{"compound": "orthorhombic Co3Be5", "space_group": "#65", "method": "r2SCAN", "shear modulus [GPa]": 123, "Young's modulus [GPa]": 304}
{"compound": "monoclinic Hg2CdSe3", "space_group": "#9", "system": "(22-1) facet", "method": "r2SCAN+rVV10", "surface energy [J/m2]": 0.4}
{"compound": "cubic V6AuAl", "space_group": "#200", "method": "r2SCAN", "largest atomic moment [μB]": 1.03, "magnetisation [T]": 0.00, "size of the spin polarisation at Fermi level [%]": 0.00, "lead of parallel spins over the best other order [meV per magnetic atom]": -13}
{"compound": "Ba6Pt3Au", "space_group": "P21/m", "system": "(20-1) surface", "method": "r2SCAN", "adsorption energy of whole N2 in r2SCAN [eV]": -0.29}
{"compound": "rhombohedral BaSeF6", "space_group": "#166", "method": "r2SCAN", "calculated band gap [eV]": 4.5}
{"compound": "cubic RhPS", "space_group": "#198", "method": "HSE06", "calculated band gap [eV]": 2.2}
{"compound": "cubic lutetium gallium garnet", "space_group": "#230", "system": "Co_i", "method": "the study of a defect (r2SCAN, against HSE06's band edges)", "defect's formation energy in mid-gap, under the growth that favours it [eV]": 2.98, "interstitial's formation energy in mid-gap, from its element [eV]": 2.98}
{"compound": "cubic K3NaH4", "space_group": "#221", "method": "HSE06", "calculated band gap [eV]": 3.2}
{"compound": "orthorhombic Sr4AuCd3", "space_group": "#25", "method": "r2SCAN", "net moment [μB/atom]": 0.0}
{"compound": "Li2HfN2", "space_group": "P-3m1", "method": "the study of doping limits (r2SCAN, against HSE06's band edges)", "p-type doping limit above the valence-band top [eV]": 0.40, "n-type doping limit below the conduction-band bottom [eV]": 0.21}
{"compound": "orthorhombic Hg2CdSeS2", "space_group": "#36", "system": "(110) facet", "method": "r2SCAN+rVV10", "surface energy [J/m2]": 0.3}
{"compound": "tetragonal Rb2ZnGeSe4", "space_group": "#121", "method": "r2SCAN", "volume [Å³/atom]": 29}